Computed values

With RPBE//r2SCAN+rVV10, we obtain for tricarbonyl(2,3-dimethylbutadiene)ruthenium adsorbed on TiN(111) surface with 1 ML of F at the lattice positions of the next N layer (surface cell area 0.93 nm²) (remark: not checked against measurements) an energy of molecular adsorption, with negative values meaning bound of 0.29 eV. With transition-state theory on rev-vdW-DF2//r2SCAN+rVV10, we obtain for the reaction N-H* + Ru(tmm)(CO)3 → N-Ru(CO)3(tmm·H)* (Ru(tmm)(CO)3 = tricarbonyl(trimethylenemethane)ruthenium) on NH2- and H-passivated Si(100)-(2×1) with one of each on every dimer and the NH2 groups lined up on a single side of the row (A = 1.18 nm², P = 10 Pa) (remark: this method missed its lab check on sticking probabilities; the product can fall back, so it assumes a further step that takes 1 s; the saddle may be that of another motion; with estimated vibrations) a log10 of the site-normalized net reaction rate in s⁻¹ at 150 °C, with competing channels neglected of -15.5, a log10 of the site-normalized net reaction rate in s⁻¹ at 250 °C, with competing channels neglected of -15.3, a log10 of the site-normalized net reaction rate in s⁻¹ at 350 °C, with competing channels neglected of -15.2 and a log10 of the site-normalized net reaction rate in s⁻¹ at 450 °C, with competing channels neglected of -15.0. With transition-state theory on rev-vdW-DF2//r2SCAN+rVV10, we obtain for the reaction C4H11OSi* → CH3* + C3H8OSi* at a full inhibitor layer of methoxytrimethylsilane (bound by SiMe3(OMe) → SiC4H11O* + ½ H2; 2.7 per nm²) on clean (110) facet of W (surface cell area 1.48 nm²) (remark: r2SCAN+rVV10 missed its lab check on layers' densities and losses; other bonds change too; some of the layer's molecules broke further as it was packed; the products may lie far above their lowest places; with estimated vibrations) a log10 of the site-normalized net reaction rate in s⁻¹ at 150 °C, with competing channels neglected of 1.4, a log10 of the site-normalized net reaction rate in s⁻¹ at 250 °C, with competing channels neglected of 3.6, a log10 of the site-normalized net reaction rate in s⁻¹ at 350 °C, with competing channels neglected of 5.1 and a log10 of the site-normalized net reaction rate in s⁻¹ at 450 °C, with competing channels neglected of 6.2. With r2SCAN+rVV10, we obtain for the reaction [C2H5O]* + Hf(NEtMe)4 → NEtMe* + [C2H5O]Hf(NEtMe)3 (Hf(NEtMe)4 = tetrakis(ethylmethylamido)hafnium) at a full inhibitor layer of ethanol (bound by EtOH + OH* → C2H5O* + H2O; 5.9 per nm²) on a-HfO2 with an OH site density of 6.7 sites/nm² (surface cell area 1.19 nm²) (remark: not checked against measurements; crowded by its periodic images; from a constrained structure, not a true saddle; one patch of a glass that a learned potential made) an activation energy from the adsorbed state of 2.89 eV. Calculations on the reaction Ru(dmbd)(CO)3 → C9H9O3Ru* + H* (by C-H scission, on the surface's metal atoms; Ru(dmbd)(CO)3 = tricarbonyl(2,3-dimethylbutadiene)ruthenium) on (2×1) oxygen-covered Mo(110) surface (½ ML in threefold sites) (A = 1.12 nm², P = 10 Pa) with transition-state theory on rev-vdW-DF2//r2SCAN+rVV10 (remark: this method missed its lab check on sticking probabilities; includes a rearrangement of the surface) yield a decadic logarithm of the rate coefficient in s⁻¹ for reaction out of the adsorbed state at 250 °C of -2.8. Calculations on the reaction [C3H2N2]H* + Ru(EtCp)2 → [C3H2N2]Ru(EtCp)* + EtCpH (Ru(EtCp)2 = bis(ethylcyclopentadienyl)ruthenium) at a full inhibitor layer of imidazole (bound by imidazole → C3H3N2* + ½ H2; 6.1 per nm²), less one molecule per cell, on clean (111) facet of Cu (A = 1.48 nm², P = 10 Pa) with transition-state theory on optB88-vdW//r2SCAN+rVV10 (remark: not checked against measurements; a higher saddle may lie on the way; a spectator ligand has slipped on or left its metal; an unconfirmed saddle; the separated products may be too high; with estimated vibrations) yield a log10 of the site-normalized net reaction rate in s⁻¹ at 150 °C, with competing channels neglected of -32.5, a log10 of the site-normalized net reaction rate in s⁻¹ at 250 °C, with competing channels neglected of -26.4 and a log10 of the site-normalized net reaction rate in s⁻¹ at 350 °C, with competing channels neglected of -22.2. With r2SCAN+rVV10, we obtain for the reaction Hf(NMe2)4 → C8H23HfN4* + H* (by C-H scission; Hf(NMe2)4 = tetrakis(dimethylamido)hafnium) at a full inhibitor layer of butanethiol (bound by BuSH → C4H9S* + H*; 4.4 per nm²) on clean (010) surface of orthorhombic NiSi (Pnma, b < a and b < c) (surface cell area 1.13 nm²) (remark: the slab has a lower form) a reacting C-H distance at the transition state of 1.96 angstrom, a reacting H-Si distance at the transition state of 2.34 angstrom and a reacting C-Si distance at the transition state of 3.42 angstrom. With transition-state theory on rev-vdW-DF2//r2SCAN+rVV10, we obtain for H2 adsorbed on amorphous Al2O3 with 7.2 OH per nm², carrying the product of O-H* + MoCp2H2 → O-MoH2(C5H5)* + CpH (A = 1.11 nm², P = 10 Pa) (remark: not checked against measurements; one patch of a glass that a learned potential made; the slab has a lower form) a log10(equilibrium coverage) of the molecularly adsorbed species at 250 °C, as a fraction of sites and with reactions neglected of -7.5. With transition-state theory on optB88-vdW//r2SCAN+rVV10, we obtain for the reaction O-H* + Ru(tmm)(CO)3 → O-Ru(CO)3(tmm·H)* (Ru(tmm)(CO)3 = tricarbonyl(trimethylenemethane)ruthenium) at a full inhibitor layer of aniline (bound by aniline + OH* → C6H6N* + H2O; 4.3 per nm²), less one molecule per cell, on a-InGaZnO4 with an OH site density of 6.9 sites/nm² (A = 1.16 nm², P = 10 Pa) (remark: not checked against measurements; one patch of a glass that a learned potential made; other bonds change too; the product can fall back, so it assumes a further step that takes 1 s; the slab has a lower form; with estimated vibrations) a log10 of the site-normalized net reaction rate in s⁻¹ at 150 °C, with competing channels neglected of -16.7, a log10 of the site-normalized net reaction rate in s⁻¹ at 250 °C, with competing channels neglected of -16.2 and a log10 of the site-normalized net reaction rate in s⁻¹ at 350 °C, with competing channels neglected of -15.8. Calculations on the reaction Ru(EtCp)2 → C14H17Ru* + H* (by C-H scission; Ru(EtCp)2 = bis(ethylcyclopentadienyl)ruthenium) on pristine TiC(100) (A = 1.21 nm², P = 10 Pa) with transition-state theory on rev-vdW-DF2//r2SCAN+rVV10 (remark: this method missed its lab check on sticking probabilities; crowded by its periodic images; with estimated vibrations) yield a decadic logarithm of the rate coefficient in s⁻¹ for reaction out of the adsorbed state at 250 °C of 4.1. Calculations on the reaction [C7H8N]* + Ru(tmm)(CO)3 → [C7H8N]Ru(tmm)(CO)2* + CO (Ru(tmm)(CO)3 = tricarbonyl(trimethylenemethane)ruthenium) at a full inhibitor layer of p-toluidine (bound by toluidine → C7H8N* + ½ H2; 1.9 per nm²) on clean (0001) facet of Ru (A = 1.57 nm², P = 10 Pa) with transition-state theory on optB88-vdW//r2SCAN+rVV10 (remark: not checked against measurements; an unconfirmed saddle; with estimated vibrations) yield a decadic logarithm of the rate coefficient in s⁻¹ for reaction out of the adsorbed state at 250 °C of -0.8. Calculations on the reaction RuEt(CO)2* + H2 → RuH(CO)2* + C2H6 on wurtzite CoO(0001) with 5.7 bridging OH per nm² (a model of cobalt's native oxide), carrying the product of O-H* + RuCpEt(CO)2 → O-RuEt(CO)2* + CpH (1.40 nm² cell) with optB88-vdW//r2SCAN+rVV10 (remark: not checked against measurements; a higher saddle may lie on the way; this method nearly closes the oxide's gap) yield an activation energy from the adsorbed state of 1.00 eV and an apparent activation energy relative to the separated reactants of 0.91 eV. Calculations on GeCl4 adsorbed on Si0.5Ge0.5(100)-(2×1), with one Cl on each dimer atom (1.22 nm² cell) with transition-state theory on HSE06-D3(BJ)//r2SCAN+rVV10 (remark: not checked against measurements; one random arrangement of the alloy) yield a log10[k_des,mol (s⁻¹)] at 150 °C of 12.6. With rev-vdW-DF2//r2SCAN+rVV10, we obtain for the reaction O-H* + Hf(NEtMe)4 → O-Hf(NEtMe)3* + HNEtMe (Hf(NEtMe)4 = tetrakis(ethylmethylamido)hafnium) on OH-terminated 4H-SiC(0001) (one OH per surface Si atom) (surface cell area 1.80 nm²) (remark: not checked against measurements; on the hexagonally stacked one of this polytype's two terraces; the gaseous product is hardly bound there) a reaction energy with the products still adsorbed, referenced to the separated reactants of -1.18 eV. With transition-state theory on r2SCAN+rVV10, we obtain for the reaction [C5H7O2]* + Ru(tmm)(CO)3 → [C5H7O2]Ru(tmm)(CO)2* + CO (Ru(tmm)(CO)3 = tricarbonyl(trimethylenemethane)ruthenium) at a full inhibitor layer of acetylacetone (enol) (bound by Hacac + OH* → C5H7O2* + H2O; 2.5 per nm²), less one molecule per cell, on Ru(0001) surface covered by disordered RuO2 with 3.8 OH/nm² (Ru native-oxide model) (A = 1.57 nm², P = 10 Pa) (remark: not checked against measurements; a structure isn't fully relaxed; an upper limit; from a constrained structure, not a true saddle; one patch of a glass that a learned potential made; the true top may be higher; with estimated vibrations) a lg(A/s⁻¹) for the forward reaction of the adsorbed reactant, T = 250 °C of 12.4 and a decadic logarithm of the rate coefficient in s⁻¹ for reaction out of the adsorbed state at 250 °C of -15.5. Calculations on bis(cyclopentadienyl)nickel adsorbed on a full inhibitor layer of (dimethylamino)trimethylsilane (bound by SiMe3(NMe2) + H* → SiC3H9* + C2H7N; 2.8 per nm²), less one molecule per cell, on a-SiO2 with an OH site density of 4.1 sites/nm² (surface cell area 1.45 nm²) with transition-state theory on ωB97M-V//r2SCAN+rVV10 (remark: not checked against measurements; one patch of a glass that a learned potential made; the slab has a lower form; with estimated vibrations) yield an E_a(molecular desorption, 250 °C) in the Arrhenius rate law of 0.66 eV, a log10[k_des,mol (s⁻¹)] at 150 °C of 8.4, a log10[k_des,mol (s⁻¹)] at 250 °C of 9.9 and a log10[k_des,mol (s⁻¹)] at 350 °C of 10.9.